| Crystal | Case | Theory | Remark | Result |
|---|---|---|---|---|
| surface-fluorinated α-Al2O3(0001), 15.3 F nm⁻² | reaction Al(Me2amd)* + F* + H(Me2amd)(g) → Al(Me2amd)2* + HF(g) (Me2amd = N,N'-dimethylacetamidinate) at a top Al atom (originally bonded to 3 O and 3 F), A = 1.37 nm² per surface cell | r2SCAN+rVV10 | not checked against measurements | reaction energy of the ligand's uptake 0.57 eV |
| InGaZnO4 in a low-density amorphous state at 4.75 g/cm³ | O atom (bonded to 2 In and 1 Ga; 2.96 Å from the defect) at an O vacancy holding one H (charge -1; as H on metal; the missing O was bonded to 2 In and 1 Zn; nearest metals Zn at 1.8 Å, In at 2.3 Å, In at 2.3 Å, Ga at 3.2 Å and Ga at 3.7 Å) | LAK on r2SCAN geometries | such values missed their lab check; a learned potential made the glass; metals trap two of the electrons, and in HSE06 such forms are almost never as stable as charge +1; the sign means little, as η is near 1 | quadrupole coupling C_Q of ¹⁷O 4.91 MHz |
| amorphous-phase HfO2, θ(F) = 6.7 nm⁻² | ligand transfer F* + Si(CH3)4 → CH3* + SiF(CH3)3, which hands CH3 to a top Hf atom (originally bonded to 5 F and 1 O), A = 1.19 nm² per surface cell | HSE06-D3(BJ)//r2SCAN+rVV10 | r2SCAN+rVV10 missed its lab check on barriers; one patch of a glass that a learned potential made; the surface is metastable, as it has a lower form | activation barrier (from the adsorbed state) 2.16 eV; transition-state energy (relative to the separated reactants) 1.33 eV; reverse barrier (from the adsorbed products) 1.13 eV; overall barrier (largest rise from any state to a later one, desorption included) 2.16 eV |
| gas-phase ligand exchange between HfF4 and Al(CH3)3 to form Hf(CH3)F3 and Al(CH3)2F | - | collision-limit rate theory on ωB97M-V//ωB97X-D3(BJ) | not checked against measurements; no saddle was found, and the real rate may be far lower; the pair may be trapped as a complex | log10 of an upper bound on the rate constant in cm³ molecule⁻¹ s⁻¹ (100 °C, high-pressure limit) -10.0; log10 of an upper bound on the rate constant in cm³ molecule⁻¹ s⁻¹ (200 °C, high-pressure limit) -9.8; log10 of an upper bound on the rate constant in cm³ molecule⁻¹ s⁻¹ (300 °C, high-pressure limit) -9.6; log10 of an upper bound on the rate constant in cm³ molecule⁻¹ s⁻¹ (400 °C, high-pressure limit) -9.6 |
| gas-phase dissociation Ir(MeCp)(cod) → Ir(cod) + MeCp | cod: 1,5-cyclooctadiene | r2SCAN-D4//ωB97X-D3(BJ) | not checked against measurements | bond dissociation energy at 0 K 4.74 eV |
| gas-phase dissociative ionization e⁻ + GaMe2(NC4H8) → GaMe(NC4H8) + CH3⁺ + 2 e⁻ | ligand: pyrrolidino | r2SCAN-D4//ωB97X-D3(BJ) | not checked against measurements | thermochemical threshold energy at 0 K 13.18 eV |
| gas-phase reaction WO2HF → WO2 + HF | - | transition-state theory on ωB97M(2)//PBE0-D3(BJ) | not checked against measurements; the saddle lies below the separated products; the program warned about an electronic state | log10 of the high-pressure rate constant in s⁻¹ (200 °C) -23.9; log10 of the high-pressure rate constant in s⁻¹ (300 °C) -16.8; log10 of the high-pressure rate constant in s⁻¹ (400 °C) -11.8 |
| elementary step CoH(PF3)4* + * → CoH(PF3)3* + PF3* on Si-terminated CoSi2(111) | - | RPBE//rev-vdW-DF2 | this method puts whole depositions too far uphill | reaction energy (each species adsorbed separately) -0.60 eV |